We ran PET-OMat-S (machine-learned potential) on ordered PdGe0.5Si0.5 (space group P21) and found that its K_0 is 107 GPa. When ZrWO4 (zirconium tungsten oxide) (space group Pc) is calculated with GGA-PBEsol (remark: doubtful: it includes the strain energy of another functional's geometry), the formation enthalpy is -2.59 eV atom⁻¹. We ran PET-OMAD-S (machine-learned potential) on ordered BaZr0.5Ti0.5O3 (space group P4mm) (+2% (001) biaxial strain) and found that its strain energy E_s is 10.29 meV atom⁻¹ and its avg. in-plane stress (+ = tension) is 5.848 GPa. We ran LDA on Mn3Ge (manganese germanide) (space group P63/mmc) (remark: doubtful) and found that its near-Fermi-level density of states (DOS, window half-width ≈ 0.2 eV) is 1.317 states/eV per atom and its spin polarisation near the Fermi level is 48.75 %. We ran GGA-PBE on Pb3HfTi2O9 (lead hafnium titanium oxide) (space group P4mm) and found that its Debye temperature Θ_D from the average sound velocity is 269.8 K. We ran revTPSS on Ruddlesden-Popper Sr2ZrO4 (space group I4/mmm) (+2.4% biaxial strain in the (001) plane) (remark: doubtful) and found that its electron effective mass m* is 0.55 m₀. We ran LAK on In2O3 (space group Pnma) (remark: doubtful: it includes the strain energy of another functional's geometry) and found that its total energy with respect to the R-3c structure is 225.6 meV atom⁻¹. We ran WC on HgMnTe2 (mercury manganese telluride) (space group Cm) and found that its net magnetization is 0.00 μ_B/atom. We ran PBE0 on barium carbonate (space group R32) and found that its computed lowest direct band-gap energy E_dir is 6.902 eV. We ran GGA-PBE on Zr3Ti3In2C2 (space group P-4m2) (+1.5% biaxial strain in the (001) plane) and found that its near-Fermi-level density of states (DOS, window half-width ≈ 0.2 eV) is 0.704 states/eV per atom, its strain energy E_s is 6.129 meV atom⁻¹ and its avg. in-plane stress (+ = tension) is 4.277 GPa. We ran GGA-PBEsol on ordered Ta0.5Nb0.5C (space group R-3m) and found that its crystal density is 11.25 g cm⁻³ and its mean nearest-neighbour distance is 2.219 Å. We ran GGA-PBEsol on intermetallic AgCu2Sn (space group Pmn21) (+1% (001) biaxial strain) (remark: doubtful) and found that its strain energy E_s is 1.415 meV atom⁻¹.